Pt4 Ru1 [I4/m] was studied in DFT-PBEsol (remark: without LO-TO splitting), where its maximum zone-center phonon frequency (no LO-TO splitting) equals 186 cm-1.